HfWSi (Pnma), Ni substituting for Si, 1 in 8 | N12 | density of states N(E) averaged over approximately EF ± 0.4 eV 0.405 states/eV per atom
InSe₄Sn₂ (I4̄2d) | vdW-DF2 | density of states N(E) averaged over approximately EF ± 0.4 eV 0.295 states/eV per atom
Ir₃Mo (P6₃/mmc), Co_Mo center, 25% Co-doped | SOGGA11 | density of states N(E) averaged over approximately EF ± 0.4 eV 0.810 states/eV per atom | degree of spin polarisation around EF -4.40 % | net spin magnetisation per cell 3.321 Bohr magnetons | maximum spin magnetic moment on a single atom 1.984 Bohr magnetons
Al₃Ni₂Ru (P3̄m1), neutral Al_Ru center, periodic cell with 36 atoms | optB88-vdW | density of states N(E) averaged over approximately EF ± 0.4 eV 0.462 states/eV per atom
Ge₃MoPt₂ (Pmc2₁), neutral V_Pt center (10-fold site), periodic cell with 24 atoms | hybrid DFT (HSE06) | density of states N(E) averaged over approximately EF ± 0.4 eV 0.216 states/eV per atom
PdSb₂Ti₅ (C2/c), Hf_Ti center (6-fold site), 1 of 20 replaced | hybrid DFT (HSE06) | density of states N(E) averaged over approximately EF ± 0.4 eV 0.816 states/eV per atom
Hf₃S₇TeZr (Pm), neutral Sᵢ center, periodic cell with 24 atoms | DFT (r2SCAN) (remark: doubtful: the average over energy may be far from the value at the Fermi level itself, and can even change the other way) | density of states N(E) averaged over approximately EF ± 0.4 eV 0.114 states/eV per atom
Ti5Ir3 (P4/mmm), Mg substituting for Ti (site 3 of 3), 1 in 20 | DFT (r2SCAN) | density of states N(E) averaged over approximately EF ± 0.4 eV 0.705 states/eV per atom
Ag₁₁CuSbSn₃ (Pmm2) | vdW-DF2 | density of states N(E) averaged over approximately EF ± 0.4 eV 0.268 states/eV per atom
Cr5BSi3 (P63/mcm), Nb substituting for Cr (8-fold site), 1 in 20 | DFT (r2SCAN) | density of states N(E) averaged over approximately EF ± 0.4 eV 0.631 states/eV per atom | degree of spin polarisation around EF 19.29 % | maximum spin magnetic moment on a single atom 1.470 Bohr magnetons
B₂Bi₂Rh₆Sn₃ (P6̄2m), Pd_Rh center, 1 of 12 replaced | DFT (PBEsol) | density of states N(E) averaged over approximately EF ± 0.4 eV 0.442 states/eV per atom
NbS₃TeZr (Cm) | rev-vdW-DF2 | density of states N(E) averaged over approximately EF ± 0.4 eV 0.542 states/eV per atom